dissociation of adsorbed CNH2 into adsorbed CNH and H on Si/Ti-terminated C54 TiSi2(131) (a < b < c setting) by rev-vdW-DF2 (remark: not checked against measurements) => reaction energy with each species adsorbed separately 0.18 eV
Li interstitial in a-Al2SiO5, E_F halfway between the valence and conduction band edges by DD-PBE0 on r2SCAN geometries (remark: not checked against measurements; a learned potential made the glass) => stable charge state q 1 e